Simulation summary

According to harmonic transition-state theory on optB88-vdW//rev-vdW-DF2, *BHCl → *BCl + *H over Cu(111) (remark: the same calculation in rev-vdW-DF2 missed its lab check on barriers) has a log10(k_f/s⁻¹) at 200 °C of 9.5, a log10(k_f/s⁻¹) at 300 °C of 10.1, a log10(k_f/s⁻¹) at 400 °C of 10.6 and a lg(k_rev/s⁻¹) at 300 °C, site-normalised, unit coverages of 9.8. At the harmonic transition-state theory on optB88-vdW//rev-vdW-DF2 level, the formation of Mo(NH)* and CO* from Mo(NH)(CO)* on the Mo/N-terminated (001) facet of β-phase Mo2N (remark: the same calculation in rev-vdW-DF2 missed its lab check on barriers; an earlier saddle may be higher) shows a log10(k_f/s⁻¹) at 200 °C of 6.6, a log10(k_f/s⁻¹) at 300 °C of 7.7 and a log10(k_f/s⁻¹) at 400 °C of 8.5. At the harmonic transition-state theory on RPBE//rev-vdW-DF2 level, *HCHO → *HCO + *H over Ir(111) (remark: the saddle is mainly another motion than the bond's breaking) shows a log10(k_f/s⁻¹) at 200 °C of 12.0, a log10(k_f/s⁻¹) at 300 °C of 12.2, a log10(k_f/s⁻¹) at 400 °C of 12.3, a lg(k_rev/s⁻¹) at 300 °C, site-normalised, unit coverages of 4.6 and a log10 γ at 300 °C, γ = reaction probability per gas-surface collision of -3.7. According to harmonic transition-state theory on rev-vdW-DF2, *CH3CH → *CH3 + *CH on the Al-terminated (100) facet of RuAl (remark: this method missed its lab check on barriers) has a log10(k_f/s⁻¹) at 200 °C of -2.2, a log10(k_f/s⁻¹) at 300 °C of 0.5, a log10(k_f/s⁻¹) at 400 °C of 2.4 and a lg(k_rev/s⁻¹) at 300 °C, site-normalised, unit coverages of -0.4. According to harmonic transition-state theory on RPBE//rev-vdW-DF2, the reaction C2* → 2 C* on Al-terminated θ-CuAl2(001) (remark: the saddle has no imaginary mode on a rigid slab) has a log10(k_f/s⁻¹) at 200 °C of -8.1, a log10(k_f/s⁻¹) at 300 °C of -4.3, a log10(k_f/s⁻¹) at 400 °C of -1.7 and a lg(k_rev/s⁻¹) at 300 °C, site-normalised, unit coverages of -4.8. According to harmonic transition-state theory on RPBE//rev-vdW-DF2, dissociation of adsorbed BHOC(CH3)(CHC(CH3)(O)) into acac* and BH* on Co(0001) (acac: acetylacetonate) has a log10(k_f/s⁻¹) at 200 °C of 0.8, a log10(k_f/s⁻¹) at 300 °C of 3.0, a log10(k_f/s⁻¹) at 400 °C of 4.5 and a lg(k_rev/s⁻¹) at 300 °C, site-normalised, unit coverages of 6.8. According to harmonic transition-state theory on optB88-vdW//rev-vdW-DF2, the reaction Ni(cyclo[C(CHCH3)CHCHCHCH])(EtCp)* → Ni(EtCp)* + cyclo[C(CHCH3)CHCHCHCH]* on Ni(111) (remark: the same calculation in rev-vdW-DF2 missed its lab check on barriers) has a log10(k_f/s⁻¹) at 200 °C of 10.7, a log10(k_f/s⁻¹) at 300 °C of 11.1, a log10(k_f/s⁻¹) at 400 °C of 11.5 and a lg(k_rev/s⁻¹) at 300 °C, site-normalised, unit coverages of 6.9. At the harmonic transition-state theory on RPBE//rev-vdW-DF2 level, the reaction Ni(CH2CHCH2)(Cp)* → Ni(cyclo[CCHCHCHCH])(CH2CHCH2)* + H* on Si-terminated NiSi2(111) precovered with 5.2 I per nm² (A = 1.15 nm²) (remark: the surface itself rearranges; DFT didn't follow the whole path; may be too fast, as any rise to the separated fragments isn't counted; the reactant is unbound in this method, so this means little) shows a log10(k_f/s⁻¹) at 200 °C of -20.7, a log10(k_f/s⁻¹) at 300 °C of -15.0 and a log10(k_f/s⁻¹) at 400 °C of -10.9. According to harmonic transition-state theory on rev-vdW-DF2, the elementary step AlI* → Al* + I* on the Al-terminated (110) surface of Al3Ta (remark: this method missed its lab check on barriers; the surface itself rearranges; the saddle has no imaginary mode on a rigid slab) has a log10(k_f/s⁻¹) at 200 °C of 11.6, a log10(k_f/s⁻¹) at 300 °C of 11.8 and a log10(k_f/s⁻¹) at 400 °C of 11.9. According to harmonic transition-state theory on rev-vdW-DF2, *SiHCl → *SiH + *Cl over Mo(110) (remark: this method missed its lab check on barriers; the barrier may be far too high, as the path may not begin at the reactant's lowest pose) has a log10(k_f/s⁻¹) at 200 °C of 8.2, a log10(k_f/s⁻¹) at 300 °C of 8.8, a log10(k_f/s⁻¹) at 400 °C of 9.3 and a lg(k_rev/s⁻¹) at 300 °C, site-normalised, unit coverages of 1.2. According to harmonic transition-state theory on rev-vdW-DF2, Si3H8* decomposition to SiH3SiH2SiH2* + H* on the Si termination of C49-TiSi2(021) in the a < c < b cell setting (remark: this method missed its lab check on barriers; an adsorbate has partly split; the barrier may be too low, as DFT didn't follow the whole path) has a log10(k_f/s⁻¹) at 200 °C of 11.5, a log10(k_f/s⁻¹) at 300 °C of 11.8 and a log10(k_f/s⁻¹) at 400 °C of 12.0. According to harmonic transition-state theory on rev-vdW-DF2, the reaction Si2H6* → SiH3SiH2* + H* on Mo/Si-terminated tetragonal MoSi2(110) (remark: this method missed its lab check on barriers; an adsorbate has partly split; it probably has a faster way to split) has a log10(k_f/s⁻¹) at 200 °C of 4.7, a log10(k_f/s⁻¹) at 300 °C of 6.2, a log10(k_f/s⁻¹) at 400 °C of 7.3 and a lg(k_rev/s⁻¹) at 300 °C, site-normalised, unit coverages of 2.8. At the harmonic transition-state theory on r2SCAN+rVV10//rev-vdW-DF2 level, the reaction SiH2I* → SiHI* + H* on Si-terminated TiSi(210) (axes b < c < a) (remark: the same calculation in rev-vdW-DF2 missed its lab check on barriers) shows a log10(k_f/s⁻¹) at 200 °C of 8.9, a log10(k_f/s⁻¹) at 300 °C of 9.5, a log10(k_f/s⁻¹) at 400 °C of 10.0 and a lg(k_rev/s⁻¹) at 300 °C, site-normalised, unit coverages of 10.4. According to harmonic transition-state theory on rev-vdW-DF2, the reaction Rh(CH2CHCH2)3* → Rh(CH2CHCH2)2* + CH2CHCH2* on Rh(211) (remark: this method missed its lab check on barriers; it probably has a faster way to split; DFT didn't follow the whole path) has a log10(k_f/s⁻¹) at 200 °C of 10.2, a log10(k_f/s⁻¹) at 300 °C of 10.5, a log10(k_f/s⁻¹) at 400 °C of 10.8, a lg(k_rev/s⁻¹) at 300 °C, site-normalised, unit coverages of -1.3 and a log10 γ at 300 °C, γ = reaction probability per gas-surface collision of 0.0. According to harmonic transition-state theory on rev-vdW-DF2, *RuCl(CO) → *Ru(CO) + *Cl over Ru(0001) (remark: this method missed its lab check on barriers) has a log10(k_f/s⁻¹) at 200 °C of 8.8, a log10(k_f/s⁻¹) at 300 °C of 9.4, a log10(k_f/s⁻¹) at 400 °C of 9.9 and a lg(k_rev/s⁻¹) at 300 °C, site-normalised, unit coverages of 10.6. At the harmonic transition-state theory on RPBE//rev-vdW-DF2 level, the dissociation step *CHNH → *CH + *NH on the (111) facet of Al3Sc terminated by both Al and Sc shows a log10(k_f/s⁻¹) at 200 °C of 5.2, a log10(k_f/s⁻¹) at 300 °C of 6.6, a log10(k_f/s⁻¹) at 400 °C of 7.6 and a lg(k_rev/s⁻¹) at 300 °C, site-normalised, unit coverages of 0.1. According to harmonic transition-state theory on optB88-vdW//rev-vdW-DF2, the reaction cyclo[C(CH2CH3)(SiCl2)CHCHCHCH]* → (EtCp)* + SiCl2* on Si-terminated IrSi(011) (axes b < a < c) (remark: the same calculation in rev-vdW-DF2 missed its lab check on barriers) has a log10(k_f/s⁻¹) at 200 °C of 2.4, a log10(k_f/s⁻¹) at 300 °C of 4.4, a log10(k_f/s⁻¹) at 400 °C of 5.7 and a lg(k_rev/s⁻¹) at 300 °C, site-normalised, unit coverages of 3.7. At the harmonic transition-state theory on r2SCAN+rVV10//rev-vdW-DF2 level, scission of SiF2I* into SiF2* and I* on Si-terminated MnP-type RhSi(011) (cell axes ordered b < a < c) (remark: the same calculation in rev-vdW-DF2 missed its lab check on barriers; the saddle has no imaginary mode on a rigid slab) shows a log10(k_f/s⁻¹) at 200 °C of 12.2, a log10(k_f/s⁻¹) at 300 °C of 12.2, a log10(k_f/s⁻¹) at 400 °C of 12.2 and a lg(k_rev/s⁻¹) at 300 °C, site-normalised, unit coverages of 8.3. According to harmonic transition-state theory on r2SCAN+rVV10//rev-vdW-DF2, the surface reaction CNH_ads → NH_ads + C_ads at the Si-terminated (110) surface of Mo3Si (remark: the same calculation in rev-vdW-DF2 missed its lab check on barriers) has a log10(k_f/s⁻¹) at 200 °C of -1.2, a log10(k_f/s⁻¹) at 300 °C of 0.9, a log10(k_f/s⁻¹) at 400 °C of 2.4 and a lg(k_rev/s⁻¹) at 300 °C, site-normalised, unit coverages of 2.6. According to harmonic transition-state theory on r2SCAN+rVV10//rev-vdW-DF2, the reaction CH3CH2CHC* → CH3CHCHC* + H* on W(110) (remark: the same calculation in rev-vdW-DF2 missed its lab check on barriers) has a log10(k_f/s⁻¹) at 200 °C of 10.8, a log10(k_f/s⁻¹) at 300 °C of 11.2, a log10(k_f/s⁻¹) at 400 °C of 11.5 and a lg(k_rev/s⁻¹) at 300 °C, site-normalised, unit coverages of 4.4. According to harmonic transition-state theory on rev-vdW-DF2, SiCl3F* → SiCl3* + F* on the Si-terminated CoSi2(111) surface (remark: this method missed its lab check on barriers) has a log10(k_f/s⁻¹) at 200 °C of -0.8, a log10(k_f/s⁻¹) at 300 °C of 1.5, a log10(k_f/s⁻¹) at 400 °C of 3.1, a lg(k_rev/s⁻¹) at 300 °C, site-normalised, unit coverages of -3.1 and a log10 γ at 300 °C, γ = reaction probability per gas-surface collision of -11.6. At the harmonic transition-state theory on rev-vdW-DF2 level, the breakdown of surface-bound Al(N(CH3)2)(CH3) into Al(CH3) and N(CH3)2 adsorbates on the aluminum-terminated (110) face of γ-phase TiAl (remark: this method missed its lab check on barriers) shows a log10(k_f/s⁻¹) at 200 °C of 5.8, a log10(k_f/s⁻¹) at 300 °C of 7.1, a log10(k_f/s⁻¹) at 400 °C of 8.0 and a lg(k_rev/s⁻¹) at 300 °C, site-normalised, unit coverages of 8.3. At the harmonic transition-state theory on rev-vdW-DF2 level, the surface reaction Ni(CH3C(O)CC(CH3)O)(ads) → Ni(ads) + CH3C(O)CC(CH3)O(ads) on NiAl(110), Al/Ni-terminated (remark: this method missed its lab check on barriers; no saddle was found on the path) shows a log10(k_f/s⁻¹) at 200 °C of 9.3, a log10(k_f/s⁻¹) at 300 °C of 10.2, a log10(k_f/s⁻¹) at 400 °C of 10.8 and a lg(k_rev/s⁻¹) at 300 °C, site-normalised, unit coverages of 11.9. According to harmonic transition-state theory on r2SCAN+rVV10//rev-vdW-DF2, the reaction SiFI* → SiI* + F* on Si-terminated PtSi(011) (axes b < a < c) (remark: the same calculation in rev-vdW-DF2 missed its lab check on barriers) has a log10(k_f/s⁻¹) at 200 °C of 6.2, a log10(k_f/s⁻¹) at 300 °C of 7.3, a log10(k_f/s⁻¹) at 400 °C of 8.0 and a lg(k_rev/s⁻¹) at 300 °C, site-normalised, unit coverages of 2.1.